Simulation summary

At the r2SCAN on HSE06 geometries level, a pair made of hafnium substituting for zirconium and chlorine substituting for oxygen (Hf_Zr–Cl_O) in baddeleyite (O2Zr) (charge 0, spin 1/2, on the O site with 3 Zr at a mean 2.09 Å, about C1 symmetry, nucleus: Zr with 7 O at 2.06 to 2.30 Å, 3.3 Å from the atom with the most spin) (remark: hardly checked against measurements for such a metal; much of the isotropic part may be the PAW potential's error; the isotropic part is numerically unsure by about 3 MHz; the orbital term is left out, and may be large; the isotropic part lacks core polarization; in a test radical the isotropic part was over 25% off the all-electron value) shows an isotropic ⁹¹Zr hyperfine coupling a of 4.91 MHz.
According to HSE06, a pair made of gallium substituting for hafnium and aluminum substituting for hafnium (Ga_Hf–Al_Hf) in HfO4Zr (Pc) (polar orthorhombic phase, Hf and Zr in alternate (001) planes, charge -1, spin 1/2, about C1 symmetry, nucleus: Zr with 7 O at 2.05 to 2.34 Å, 3.5 Å from the atom with the most spin) (remark: this charge is never the stable one; the isotropic part is numerically unsure by about 3 MHz; the isotropic part lacks core polarization) has an isotropic ⁹¹Zr hyperfine coupling a of 3.03 MHz.